Relaxed structures from a DFT study of interstitial Si near the interface of SiO2 on Si3N4

They can include metastable forms and reference structures, such as a clean host or a free molecule. Learned potentials proposed many of the starting structures, and made any amorphous part.

A periodic cell (H11N81O75Si98, charge +1, net moment 1 μB), relaxed in r2SCAN:
265
Lattice="11.3 0 0 0 11.3 0 0.0291 0.0511 25.4063" pbc="T T T"
O 6.301 10.134 0.114
Si 6.868 8.612 0.215
N 1.8 6.475 0.325
Si 3.23 9.739 0.305
O 10.5 10.588 0.331
O 8.983 5.931 0.376
N 10.725 7.867 0.418
Si 9.649 2.246 0.691
O 4.989 5.916 0.778
N 4.198 8.362 0.788
O 11.114 2.932 0.897
N 1.686 9.277 0.865
Si 1.179 2.001 1.062
Si 6.122 4.8 1.095
N 3.794 11.152 1.083
N 8.326 3.104 1.289
Si 3.485 3.827 1.333
Si 5.529 10.914 1.272
Si 10.018 6.624 1.413
N 6.287 1.042 1.611
O 2.573 2.533 1.687
N 5.095 3.512 1.728
N 9.278 0.873 1.837
N 6.636 7.955 1.801
Si 10.63 11.128 1.898
N 11.213 5.506 1.984
Si 1.534 6.135 1.954
Si 7.791 1.602 2.08
N 0.687 0.882 2.224
N 2.725 4.97 2.331
N 7.116 5.286 2.431
Si 5.043 8.412 2.358
Si 1.321 9.198 2.571
Si 5.535 2.156 2.728
Si 8.051 3.9 2.802
N 5.224 10.049 2.785
Si 7.408 6.932 2.943
N 9.163 7.117 2.894
N 10.997 9.767 2.857
Si 3.778 11.021 2.886
H 10.286 9.051 2.959
N 1.49 7.545 3.056
N 7.091 2.554 3.412
Si 10.993 4.622 3.448
H 3.647 6.871 3.458
N 2.399 10.189 3.505
N 4.33 1.264 3.639
N 0.893 3.436 3.735
N 9.505 3.854 3.732
N 4.418 7.484 3.673
Si 0.724 1.707 3.838
Si 2.397 4.254 3.853
H 9.739 1.874 4.109
N 10.484 1.294 4.463
Si 9.675 6.726 4.533
N 11.178 6.003 4.628
N 6.844 7.39 4.567
N 2.434 5.681 4.733
Si 1.356 6.929 4.712
N 1.981 1.157 4.9
N 3.453 3.537 4.991
Si 3.546 1.875 5.111
N 8.459 5.559 5.12
Si 5.261 7.215 5.147
Si 1.91 10.732 5.093
H 7.439 2.446 5.233
Si 9.051 4.021 5.457
N 0.35 10.43 5.679
Si 10.308 0.33 5.805
N 9.284 7.794 5.834
Si 7.806 6.859 5.915
N 8.104 2.7 5.972
Si 3.329 5.003 5.964
N 4.894 5.673 6.011
N 1.855 7.723 6.191
N 3.104 10.166 6.217
H 5.594 10.714 6.341
N 8.947 10.695 6.286
H 10.894 4.975 6.367
N 5.082 8.288 6.54
N 10.207 4.282 6.645
N 4.205 1.557 6.691
Si 3.367 8.545 6.765
Si 9.32 9.091 6.889
Si 4.333 11.144 6.938
N 10.76 0.856 7.349
N 2.301 5.195 7.383
Si 5.831 5.283 7.42
N 7.028 6.576 7.392
Si 0.391 10.649 7.388
Si 7.517 2.488 7.57
N 6.114 3.559 7.649
Si 1.826 6.821 7.729
Si 6.349 8.157 7.844
N 7.725 9.172 7.76
Si 8.035 10.903 7.773
N 6.847 0.865 7.926
N 10.781 9.288 7.938
Si 4.719 2.578 8.088
N 1.668 0.217 8.152
N 0.639 3.158 8.25
Si 10.293 3.776 8.237
N 3.161 7.735 8.296
Si 0.564 1.498 8.449
N 8.969 2.698 8.538
Si 1.991 4.074 8.641
N 4.276 10.834 8.659
N 4.927 5.57 8.824
N 3.339 3.151 8.921
N 0.595 6.966 8.955
Si 5.699 0.379 9.221
N 8.927 11.159 9.235
Si 0.228 8.62 9.307
Si 4.291 7.039 9.383
Si 2.655 10.964 9.421
N 5.614 8.165 9.452
N 10.226 4.862 9.565
H 5.273 5.011 9.594
Si 9.461 1.466 9.652
N 5.179 1.885 9.699
N 1.668 9.577 9.878
N 11.149 1.334 10.039
H 9.389 4.786 10.123
N 1.695 4.815 10.184
Si 0.237 5.742 10.193
N 6.471 10.654 10.319
Si 3.671 2.323 10.434
N 2.587 0.972 10.624
Si 8.049 11.161 10.688
Si 5.816 9.166 10.826
N 10.818 8.734 10.888
N 8.389 1.559 11.005
N 3.778 6.559 10.954
H 8.727 7.071 11.043
Si 0.868 1.106 11.437
Si 2.915 5.064 11.351
Si 1.062 9.331 11.456
N 3.785 3.575 11.765
N 11.115 6.273 11.818
Si 9.914 7.553 11.762
N 4.367 9.297 11.827
O 6.92 8.725 11.992
Si 3.602 7.768 12.152
N 0.907 10.796 12.272
N 8.612 10.755 12.313
N 1.914 8.095 12.363
Si 9.005 1.141 12.506
N 10.549 1.712 12.71
O 2.188 5.46 12.77
Si 1.095 6.658 12.899
Si 7.364 9.896 13.057
N 6.032 11.061 13.102
Si 4.519 10.263 13.303
Si 4.473 3.593 13.397
N 9.511 8.111 13.365
N 4.409 7.184 13.545
O 5.594 4.773 13.615
H 10.071 8.931 13.585
O 3.208 11.175 13.597
O 5.314 2.246 13.698
O 7.931 1.739 13.782
Si 1.623 10.816 13.794
O 7.374 6.64 14.03
Si 6.361 1.115 14.055
Si 0.06 1.922 14.11
Si 5.77 6.297 14.126
Si 8.758 3.419 14.316
O 1.031 3.164 14.427
O 0.749 6.925 14.48
Si 8.334 7.856 14.595
O 0.823 0.615 14.668
O 3.504 3.728 14.718
N 7.5 9.376 14.716
O 1.414 9.484 14.67
N 4.759 9.521 14.902
Si 4.306 7.891 15.108
O 10.093 2.223 15.217
Si 1.403 8.071 15.432
Si 2.216 3.225 15.535
O 6.332 0.475 15.561
O 5.465 6.871 15.674
Si 6.193 10.111 15.661
O 7.919 3.626 15.753
O 2.91 7.663 15.863
O 8.967 7.571 16.068
O 2.49 1.768 16.253
O 1.642 4.219 16.713
Si 10.229 1.997 16.845
O 10.825 5.878 16.804
O 0.67 8.309 16.852
Si 7.515 4.4 17.072
O 0.108 1.02 17.239
O 8.795 1.397 17.222
O 5.925 4.694 17.171
Si 9.537 6.716 17.304
O 6.069 9.855 17.281
Si 1.708 0.849 17.366
O 10.469 3.432 17.505
Si 0.281 4.635 17.497
O 1.955 10.542 17.47
O 8.394 5.579 17.635
Si 1.149 9.257 18.087
O 4.586 2.697 18.273
O 7.298 3.213 18.391
Si 5.628 3.861 18.523
Si 7.975 1.641 18.565
Si 5.778 10.689 18.647
O 6.738 0.69 18.69
O 9.777 7.52 18.693
O 11.062 9.791 18.745
O 4.326 0.09 18.797
O 2.206 1.52 18.763
O 0.499 5.03 19.019
Si 3.766 1.566 19.149
O 1.993 8.37 19.175
Si 10.003 8.88 19.573
O 8.973 1.522 19.783
O 5.6 4.778 19.808
O 8.559 9.573 19.777
O 6.035 9.813 19.979
O 3.769 6.602 20.183
Si 2.437 7.497 20.492
O 3.958 2.112 20.643
Si 0.728 4.959 20.612
O 1.879 3.828 20.767
Si 7.384 9.811 20.891
Si 4.83 5.662 20.972
O 1.284 6.447 20.986
O 10.645 8.772 21.063
Si 8.95 0.981 21.328
O 10.655 4.523 21.389
Si 3.183 3.242 21.518
O 7.654 11.303 21.528
O 10.242 0.07 21.603
O 2.855 8.504 21.692
O 5.862 6.514 21.842
O 4.134 4.506 21.865
O 7.321 8.668 22.021
O 8.96 2.394 22.108
Si 10.861 9.98 22.162
O 1.131 10.314 22.385
Si 10.068 3.512 22.557
O 2.732 2.461 22.825
Si 6.829 7.347 22.858
O 0.03 2.624 23.012
Si 2.195 9.238 22.972
O 8.087 6.401 23.253
O 10.133 9.48 23.499
Si 1.456 2.908 23.696
O 1.474 4.597 23.709
O 9.369 4.287 23.788
O 1.28 8.166 23.778
O 3.681 6.519 23.972
O 3.244 9.843 24.052
N 6.109 7.755 24.355
Si 8.331 5.334 24.472
Si 2.538 5.495 24.575
H 9.535 1.788 24.735
O 1.563 1.846 24.911
O 6.912 4.746 25.026
Si 4.699 7.154 25.116
Si 9.959 9.271 25.094
O 3.34 4.222 25.184
O 8.437 8.868 25.304
Si 1.081 8 25.375

A periodic cell (H11N81O75Si98, charge +1, net moment 1 μB), relaxed in r2SCAN:
265
Lattice="11.3 0 0 0 11.3 0 0.0291 0.0511 25.4063" pbc="T T T"
O 6.317 10.13 0.131
Si 6.878 8.607 0.235
N 1.814 6.474 0.327
Si 3.22 9.735 0.296
O 10.508 10.575 0.313
O 8.99 5.903 0.383
N 10.733 7.858 0.426
Si 9.657 2.241 0.671
O 4.986 5.931 0.81
N 4.196 8.367 0.814
N 1.682 9.27 0.868
O 11.094 2.953 0.95
Si 1.161 2.012 1.052
Si 6.114 4.804 1.083
N 3.789 11.146 1.082
N 8.314 3.076 1.252
Si 3.487 3.82 1.307
Si 5.52 10.904 1.267
Si 10.031 6.607 1.397
N 6.274 1.034 1.596
O 2.566 2.53 1.664
N 5.095 3.509 1.723
N 9.285 0.862 1.843
N 6.646 7.957 1.838
Si 1.557 6.136 1.946
Si 10.64 11.109 1.869
Si 7.785 1.578 2.046
N 11.232 5.512 1.989
N 0.68 0.882 2.222
N 2.734 4.957 2.323
N 7.122 5.266 2.431
Si 5.045 8.412 2.371
Si 1.325 9.19 2.565
Si 5.534 2.151 2.712
Si 8.051 3.87 2.752
N 5.225 10.051 2.795
Si 7.423 6.906 2.933
N 9.174 7.071 2.923
H 10.289 9.042 2.93
N 10.998 9.763 2.856
Si 3.775 11.016 2.874
N 1.512 7.541 3.063
N 7.102 2.534 3.393
Si 11.01 4.62 3.43
H 3.7 6.847 3.489
N 2.401 10.183 3.502
N 4.326 1.26 3.623
N 0.9 3.432 3.746
N 9.5 3.87 3.697
N 4.458 7.478 3.708
Si 0.726 1.698 3.831
Si 2.413 4.243 3.839
H 9.704 1.581 3.919
N 10.487 1.312 4.491
N 11.212 5.992 4.644
Si 9.719 6.73 4.553
N 6.898 7.253 4.606
N 2.471 5.671 4.722
Si 1.398 6.923 4.708
N 1.979 1.145 4.906
N 3.467 3.519 4.981
Si 3.552 1.857 5.093
Si 1.927 10.713 5.09
H 7.436 2.378 5.224
Si 5.292 7.172 5.178
N 8.569 5.511 5.276
Si 9.08 3.895 5.399
N 0.368 10.399 5.677
Si 10.32 0.3 5.801
N 9.302 7.783 5.861
N 8.103 2.637 5.963
Si 3.35 4.976 5.952
N 4.91 5.649 6.044
Si 7.848 6.831 5.989
N 1.9 7.705 6.195
N 3.131 10.141 6.214
H 10.961 4.879 6.28
H 5.639 10.691 6.299
N 8.961 10.677 6.316
N 10.261 4.205 6.589
N 5.135 8.271 6.554
N 4.236 1.527 6.66
Si 3.409 8.521 6.778
Si 9.34 9.083 6.92
Si 4.381 11.117 6.903
N 10.781 0.837 7.335
N 2.307 5.161 7.352
N 7.046 6.55 7.445
Si 0.412 10.629 7.379
Si 5.839 5.256 7.459
Si 7.52 2.453 7.572
N 6.123 3.531 7.639
Si 1.868 6.793 7.718
N 7.763 9.153 7.809
Si 8.076 10.89 7.834
N 6.871 0.838 7.933
Si 6.379 8.14 7.9
N 10.8 9.284 7.945
Si 4.715 2.547 8.057
N 1.675 0.199 8.16
N 0.603 3.154 8.228
Si 10.272 3.778 8.239
N 3.221 7.671 8.298
Si 0.558 1.475 8.445
N 8.983 2.684 8.525
Si 1.988 4.062 8.611
N 4.314 10.8 8.625
N 3.298 3.082 8.861
N 4.943 5.526 8.87
N 0.615 6.945 8.905
Si 5.717 0.361 9.223
Si 0.274 8.593 9.284
N 8.951 11.181 9.302
Si 4.325 7.004 9.45
Si 2.702 10.893 9.373
N 10.205 4.896 9.52
N 5.644 8.141 9.499
H 5.304 4.969 9.637
Si 9.471 1.495 9.713
N 5.167 1.868 9.662
N 1.753 9.498 9.837
N 11.188 1.356 10.063
N 1.679 4.809 10.133
H 9.354 4.865 10.063
Si 0.237 5.754 10.166
N 6.481 10.661 10.331
Si 3.659 2.291 10.389
N 2.638 0.893 10.594
Si 8.05 11.223 10.761
N 10.907 8.681 10.856
Si 5.862 9.153 10.882
N 8.37 1.644 11.008
N 3.829 6.476 11.019
H 8.764 7.089 10.985
Si 2.887 5.01 11.328
Si 1.027 0.943 11.353
Si 1.178 9.206 11.434
N 3.612 3.461 11.698
Si 9.935 7.564 11.737
N 11.126 6.257 11.793
N 4.431 9.143 11.914
O 7.038 8.806 11.978
N 0.939 10.686 12.185
Si 3.723 7.606 12.317
N 2.002 8.011 12.42
N 8.58 10.924 12.402
Si 8.734 1.369 12.642
O 2.172 5.411 12.743
Si 1.091 6.608 12.918
O 5.541 4.642 13.002
Si 7.342 9.99 13.097
N 5.938 11.053 13.087
N 10.055 2.266 13.181
Si 4.356 3.542 13.314
N 9.536 8.186 13.286
Si 4.491 10.186 13.348
Si 0.411 1.952 13.364
H 10.149 8.952 13.551
O 3.131 11.032 13.594
O 7.592 1.834 13.731
O 4.985 2.128 13.723
O 7.371 6.75 13.841
N 4.582 6.992 13.751
Si 1.534 10.75 13.779
Si 5.955 5.918 13.926
Si 6.171 1.125 14.069
O 1.051 3.226 14.133
Si 9.511 3.623 14.234
O 0.729 0.702 14.386
O 0.696 6.868 14.479
Si 8.344 7.91 14.5
O 3.428 3.87 14.645
N 7.484 9.413 14.713
O 1.19 9.467 14.679
N 4.755 9.481 14.916
Si 4.389 7.864 15.236
Si 2.077 3.322 15.409
O 6.181 5.164 15.351
Si 1.347 8.037 15.428
O 6.198 0.466 15.559
O 10.085 2.993 15.62
O 2.88 7.656 15.733
Si 6.168 10.113 15.697
O 9.077 7.644 15.915
O 2.331 1.854 16.117
O 5.45 7.355 16.367
O 1.36 4.309 16.521
Si 6.216 5.966 16.752
O 10.309 5.632 16.949
O 0.7 8.204 16.892
Si 10.195 2.17 16.995
O 11.303 1.01 17.059
O 8.724 1.577 17.218
Si 1.599 0.899 17.263
Si 9.193 6.757 17.266
O 6.049 9.87 17.303
O 7.678 6.168 17.418
O 1.855 10.569 17.399
Si 0.129 4.641 17.576
O 5.349 5.083 17.742
O 10.679 3.284 18.061
Si 1.13 9.254 18.076
O 4.614 2.738 18.336
O 2.173 1.565 18.63
Si 7.881 1.76 18.574
O 7.189 3.225 18.605
O 9.596 7.543 18.64
O 6.748 0.662 18.676
Si 5.706 3.87 18.732
O 11.019 9.741 18.716
Si 5.74 10.73 18.655
O 4.279 0.116 18.776
O 0.61 5.311 18.954
Si 3.725 1.612 19.088
O 2.016 8.418 19.186
Si 9.914 8.874 19.532
O 8.945 1.463 19.742
O 8.499 9.605 19.787
O 5.963 9.84 19.996
O 5.647 4.591 20.171
O 3.798 6.59 20.206
Si 2.472 7.51 20.482
O 3.811 2.106 20.623
Si 0.708 5.05 20.551
O 1.767 3.836 20.719
Si 7.32 9.846 20.889
O 1.313 6.49 21.041
O 10.57 8.764 21.029
Si 4.781 5.613 21.076
Si 8.907 0.99 21.282
O 10.617 4.595 21.321
Si 3.066 3.25 21.483
O 10.19 0.073 21.635
O 7.61 11.319 21.555
O 2.886 8.52 21.696
O 8.922 2.424 22.047
O 3.919 4.551 21.961
O 5.77 6.505 21.976
O 7.253 8.69 22.024
Si 10.808 9.963 22.125
O 1.084 10.28 22.369
Si 10.016 3.559 22.461
O 2.627 2.451 22.796
Si 6.794 7.373 22.867
Si 2.178 9.237 22.948
O 11.256 2.672 22.982
O 8.081 6.463 23.275
O 10.113 9.437 23.487
Si 1.377 2.92 23.667
O 9.331 4.309 23.735
O 1.427 4.601 23.761
O 1.282 8.156 23.777
O 3.68 6.537 23.992
O 3.216 9.844 24.055
Si 8.324 5.355 24.444
N 6.112 7.762 24.398
Si 2.541 5.49 24.555
H 9.586 1.77 24.72
O 1.48 1.858 24.897
O 6.908 4.767 25.029
Si 4.696 7.16 25.13
Si 9.963 9.253 25.074
O 3.368 4.23 25.167
Si 1.087 7.99 25.366
O 8.453 8.862 25.373

A periodic cell (H11N81O75Si98, charge -2), relaxed in r2SCAN:
265
Lattice="11.3 0 0 0 11.3 0 0.0291 0.0511 25.4063" pbc="T T T"
O 6.305 10.094 0.098
Si 6.874 8.575 0.224
N 1.781 6.449 0.322
Si 3.224 9.686 0.301
O 10.515 10.555 0.311
O 8.989 5.914 0.368
N 10.719 7.84 0.417
Si 9.652 2.226 0.689
O 5.001 5.882 0.769
N 4.194 8.315 0.786
O 11.106 2.928 0.904
N 1.688 9.229 0.885
Si 1.17 1.99 1.042
Si 6.14 4.77 1.09
N 3.798 11.095 1.059
N 8.331 3.077 1.29
Si 3.488 3.821 1.322
Si 5.535 10.874 1.255
Si 10.017 6.599 1.425
N 6.302 1.006 1.561
O 2.574 2.517 1.633
N 5.104 3.476 1.68
N 9.286 0.837 1.814
N 6.65 7.905 1.795
Si 10.647 11.093 1.883
N 11.208 5.486 1.994
Si 1.531 6.113 1.958
Si 7.796 1.565 2.065
N 0.692 0.856 2.193
N 2.726 4.969 2.311
N 7.125 5.254 2.438
Si 5.052 8.352 2.351
Si 1.337 9.133 2.604
Si 5.53 2.115 2.684
Si 8.052 3.86 2.813
N 11.011 9.732 2.847
N 5.241 9.989 2.754
N 9.176 7.096 2.909
Si 3.785 10.937 2.855
Si 7.424 6.905 2.965
H 10.288 9.035 2.991
N 1.533 7.483 3.092
N 7.084 2.505 3.393
N 4.352 1.151 3.527
Si 11.003 4.606 3.472
H 3.707 6.775 3.463
N 2.416 10.132 3.519
N 0.907 3.417 3.714
N 9.499 3.846 3.749
N 4.438 7.44 3.67
Si 0.722 1.69 3.814
Si 2.442 4.235 3.836
H 9.751 1.901 4.135
N 10.48 1.275 4.444
N 11.21 5.987 4.639
Si 9.714 6.734 4.569
N 6.866 7.395 4.568
N 3.648 3.456 4.664
N 1.99 1.129 4.83
Si 1.452 6.827 4.772
Si 3.569 1.824 4.928
N 2.483 5.541 4.86
Si 1.935 10.716 5.114
N 8.502 5.576 5.164
Si 5.278 7.191 5.162
H 7.42 2.456 5.292
Si 9.057 4.017 5.484
N 0.358 10.447 5.682
Si 10.302 0.355 5.824
N 9.299 7.837 5.84
Si 7.824 6.884 5.93
N 8.106 2.706 6.008
N 4.968 5.672 5.971
Si 3.5 4.72 6.081
N 1.905 7.713 6.202
H 10.983 4.888 6.34
N 3.141 10.184 6.254
N 8.934 10.743 6.339
H 5.637 10.707 6.404
N 4.222 1.557 6.497
N 5.109 8.292 6.548
N 10.27 4.224 6.622
Si 3.4 8.545 6.793
Si 9.309 9.135 6.916
Si 4.384 11.211 6.959
N 10.784 0.882 7.35
N 2.284 5.188 7.437
Si 5.857 5.304 7.416
N 7.061 6.612 7.415
Si 0.399 10.67 7.388
Si 4.412 3.035 7.465
Si 7.492 2.515 7.63
N 6.13 3.584 7.659
Si 1.873 6.792 7.743
N 7.737 9.204 7.8
Si 6.363 8.178 7.87
N 10.791 9.319 7.949
Si 8.015 10.949 7.864
N 6.838 0.928 8.019
N 1.664 0.22 8.168
Si 10.335 3.772 8.235
N 0.671 3.151 8.293
N 3.201 7.724 8.325
Si 0.571 1.502 8.479
N 9.001 2.719 8.552
Si 2.057 4.042 8.677
N 4.3 11.019 8.691
N 4.967 5.587 8.842
N 3.41 3.038 8.915
N 0.626 6.998 8.952
Si 0.279 8.642 9.29
N 8.96 11.202 9.297
Si 5.691 0.573 9.392
Si 4.319 7.03 9.44
Si 2.695 10.992 9.409
N 10.252 4.89 9.536
N 5.627 8.178 9.482
H 5.231 4.921 9.558
Si 9.474 1.516 9.707
N 1.749 9.566 9.864
H 9.362 4.917 10.01
N 11.167 1.353 10.09
N 1.692 4.822 10.192
Si 0.261 5.771 10.167
N 6.526 10.647 10.291
N 5.341 1.819 10.378
Si 3.787 2.299 10.465
N 2.594 0.962 10.626
Si 8.059 11.234 10.745
Si 5.867 9.191 10.845
N 10.899 8.737 10.869
N 8.399 1.648 11.023
N 3.828 6.506 11.03
H 8.771 7.122 10.976
Si 1.012 0.994 11.35
Si 2.876 5.039 11.378
Si 1.166 9.269 11.442
Si 9.945 7.598 11.721
N 3.558 3.508 11.782
N 11.13 6.298 11.804
N 4.43 9.18 11.91
O 7.003 8.809 11.996
N 0.906 10.732 12.221
Si 3.716 7.648 12.302
N 1.999 8.077 12.449
N 8.58 10.926 12.411
Si 8.736 1.368 12.637
O 2.18 5.492 12.798
Si 1.083 6.671 12.921
O 5.562 4.658 13.035
Si 7.323 10.012 13.075
N 5.933 11.079 13.107
N 10.044 2.261 13.236
Si 4.351 3.571 13.324
N 9.54 8.215 13.281
Si 4.483 10.218 13.327
Si 0.415 1.986 13.364
H 10.082 9.051 13.48
O 3.131 11.064 13.612
O 7.597 1.849 13.739
O 4.977 2.177 13.823
N 4.592 7.027 13.758
Si 1.532 10.796 13.785
Si 5.957 5.95 13.925
O 7.384 6.766 13.856
Si 6.167 1.159 14.064
O 1.036 3.267 14.159
Si 9.465 3.616 14.232
O 0.758 0.757 14.419
O 0.673 6.925 14.492
Si 8.349 7.944 14.483
O 3.431 3.924 14.683
N 7.483 9.435 14.708
O 1.192 9.533 14.727
N 4.747 9.516 14.919
Si 4.383 7.899 15.229
Si 2.078 3.367 15.407
O 6.181 5.214 15.37
Si 1.344 8.084 15.421
O 6.212 0.495 15.567
O 10.075 3.046 15.649
O 2.874 7.693 15.739
Si 6.171 10.144 15.67
O 9.069 7.673 15.916
O 2.336 1.903 16.144
O 5.415 7.393 16.401
O 1.352 4.34 16.542
Si 6.199 6.014 16.759
O 0.703 8.228 16.901
Si 10.199 2.194 16.994
O 10.281 5.647 16.965
O 11.306 1.032 17.078
O 8.736 1.575 17.229
Si 1.604 0.928 17.258
Si 9.178 6.787 17.259
O 6.071 9.895 17.292
O 7.657 6.221 17.445
O 1.861 10.597 17.417
Si 0.111 4.659 17.575
O 5.352 5.107 17.753
O 10.673 3.299 18.081
Si 1.137 9.274 18.076
O 4.627 2.746 18.323
O 2.182 1.575 18.64
Si 7.891 1.77 18.576
O 7.201 3.239 18.599
O 9.598 7.567 18.638
Si 5.754 10.741 18.639
O 6.749 0.684 18.698
Si 5.715 3.883 18.719
O 11.029 9.764 18.729
O 4.29 0.125 18.77
O 0.591 5.332 18.956
Si 3.737 1.623 19.077
O 2.017 8.431 19.193
Si 9.92 8.891 19.53
O 8.946 1.473 19.752
O 8.506 9.628 19.78
O 5.971 9.849 19.985
O 5.65 4.585 20.167
O 3.792 6.586 20.193
Si 0.706 5.05 20.546
Si 2.47 7.511 20.482
O 3.829 2.118 20.612
O 1.778 3.842 20.691
Si 7.324 9.846 20.885
O 1.313 6.489 21.04
O 10.564 8.761 21.028
Si 4.781 5.612 21.065
Si 8.913 0.988 21.29
O 10.622 4.585 21.315
Si 3.066 3.252 21.473
O 10.195 0.066 21.628
O 7.613 11.318 21.56
O 2.885 8.508 21.7
O 3.921 4.55 21.947
O 5.777 6.509 21.942
O 7.263 8.676 22.001
O 8.927 2.421 22.054
Si 10.811 9.956 22.133
O 1.091 10.265 22.353
Si 10.031 3.552 22.471
O 2.625 2.441 22.771
Si 6.801 7.359 22.86
O 11.273 2.656 22.959
Si 2.171 9.216 22.96
O 8.083 6.436 23.248
O 10.116 9.436 23.485
Si 1.386 2.907 23.671
O 9.354 4.317 23.726
O 1.428 4.588 23.731
O 1.265 8.147 23.779
O 3.664 6.509 23.979
O 3.211 9.822 24.051
Si 8.333 5.349 24.449
N 6.106 7.737 24.369
Si 2.521 5.475 24.57
H 9.546 1.794 24.722
O 1.495 1.832 24.876
O 6.928 4.737 25.014
Si 4.698 7.119 25.114
Si 9.961 9.238 25.083
O 3.339 4.211 25.168
O 8.44 8.848 25.309
Si 1.073 7.973 25.378
